1. ThOHCl in R$\bar{3}$m: rVV10 heat of formation -2.50 eV per atom
2. CaZr$_2$TeO$_8$ in Cmmm, +3% biaxial strain in the (001) plane, other dimensions held: HSEsol lowest ω$_{opt}$(Γ) (< 0 if imaginary) 96.48 1/cm
3. Be$_5$Cu in F$\bar{4}$3m: PBEsol bulk modulus 134 GPa
4. Zr6AuSn in Pm-3: r²SCAN+D3(BJ)+SOC mean density of states in a window of roughly ±0.2 eV centred on E$_F$ 0.525 states/eV per atom